Simulation summary

DD-PBE0 on HSE06 geometries gives a pair made of N incorporated on the O sublattice and N incorporated on the O sublattice in wurtzite ZnO (P63mc) (charge -1, spin 1/2, about Cs symmetry, nucleus: O with 4 Zn at 1.97 to 2.00 Å, 3.25 Å from the atom with the most spin, mean of 2 alike) an isotropic hyperfine interaction with the oxygen-17 nucleus of -3.58 MHz, an anisotropic ¹⁷O hyperfine coupling constant b (A∥ = a + 2b) of -2.63 MHz, an e²qQ/h for ¹⁷O of 0.18 MHz and a net unpaired spin inside the atomic Voronoi polyhedron of 0.014 electrons. ωB97M-V/C-PCM//B3LYP-D4 with no outer waters and a literature proton hydration energy gives [VO(OH)(H2O)4]²⁺(aq) ⇌ [VO2(H2O)4]⁺(aq) + H⁺(aq) (remark: the same calculation in ωB97M-V/SMD missed its lab check) a pK_a at 25 °C of -17.5.